Computed values

Sc5Ni2Au (space group I4/mcm); r2SCAN meta-GGA; formation enthalpy -0.49 eV per atom
Rb$_{2}$YGaBr$_{6}$ (space group P2$_{1}$/c); r²SCAN+rVV10; formation enthalpy -1.78 eV per atom
Sc$_{6}$NbAl$_{5}$ (space group Immm); r2SCAN meta-GGA; formation enthalpy -0.40 eV per atom
Sc2ZrN (space group Immm); r2SCAN meta-GGA; formation enthalpy -1.00 eV per atom
AlAsS$_{4}$ (space group I222); r²SCAN+rVV10; formation enthalpy -0.50 eV per atom
Mg6GaSn (space group Amm2); r2SCAN meta-GGA; formation enthalpy -0.05 eV per atom
Cs$_{2}$TeCl$_{4}$F$_{2}$ (space group I4/mmm); r²SCAN+rVV10; formation enthalpy -1.93 eV per atom
Sr$_{2}$CaPd (space group Pnma); r2SCAN meta-GGA; formation enthalpy -0.37 eV per atom
C$_{18}$H$_{12}$N$_{2}$S$_{2}$ (space group C2); r²SCAN+rVV10; formation enthalpy 0.07 eV per atom
BaNpMoO$_{6}$ (space group C2); r²SCAN+U; formation enthalpy -2.77 eV per atom
La$_{3}$FeGe$_{2}$ (space group Pnma); r2SCAN meta-GGA; formation enthalpy -0.64 eV per atom
KGe$_{2}$Te$_{4}$ (space group Cm); r²SCAN+rVV10; formation enthalpy -0.34 eV per atom
Li$_{5}$RhO$_{4}$ (space group P2/m); r2SCAN meta-GGA; formation enthalpy -1.75 eV per atom
Zr$_{6}$CrSi$_{2}$ (space group P$\bar{6}$2m); r2SCAN meta-GGA; formation enthalpy -0.41 eV per atom
Nb$_{2}$Te$_{4}$O$_{13}$ (space group P$\bar{1}$); r2SCAN meta-GGA; formation enthalpy -1.75 eV per atom
NaLi4Cl5 (space group C2/m); r2SCAN meta-GGA; formation enthalpy -2.06 eV per atom
K$_{6}$SrBr$_{8}$ (space group Fm$\bar{3}$m); r²SCAN+rVV10; formation enthalpy -2.06 eV per atom
Zr$_{2}$Zn$_{3}$In$_{3}$ (space group Pmmm); r2SCAN meta-GGA; formation enthalpy -0.36 eV per atom
La$_{2}$Mn$_{2}$O$_{7}$ (space group Fd$\bar{3}$m); r²SCAN+U; formation enthalpy -2.75 eV per atom
monoclinic Tl3CeI7 (space group Cm); r²SCAN+rVV10; formation enthalpy -0.95 eV per atom
Ba2EuBiO6 (space group P-1); r2SCAN meta-GGA; formation enthalpy -2.48 eV per atom
Ti$_{2}$InSn (space group P4/mmm); r2SCAN meta-GGA; formation enthalpy -0.27 eV per atom
Mg$_{3}$Ni$_{3}$PtO$_{8}$ (space group R$\bar{3}$m); r²SCAN+U; formation enthalpy -1.86 eV per atom
Sr3CaBr6Cl2 (space group C2/m); r²SCAN+rVV10; formation enthalpy -2.46 eV per atom
La2Mg6Sn3 (space group P-62m); r2SCAN meta-GGA; formation enthalpy -0.46 eV per atom
TlCuZn$_{2}$Br$_{6}$ (space group C2/c); r²SCAN+rVV10; formation enthalpy -0.81 eV per atom
Rb3ScCr2Se6 (space group C2/m); r²SCAN+rVV10; formation enthalpy -1.34 eV per atom
Sr$_{2}$Ag$_{5}$Sn$_{3}$ (space group Ibam); r2SCAN meta-GGA; formation enthalpy -0.32 eV per atom
triclinic RbPuSiSe4 (space group P-1); r²SCAN+rVV10; formation enthalpy -1.34 eV per atom
C12H10CuN6S2 (space group C2/c); r²SCAN+rVV10; formation enthalpy 0.01 eV per atom
Zr$_{6}$PtSb$_{2}$ (space group P$\bar{6}$2m); r2SCAN meta-GGA; formation enthalpy -0.82 eV per atom
AsP$_{3}$ (space group Pm); r²SCAN+rVV10; formation enthalpy 0.04 eV per atom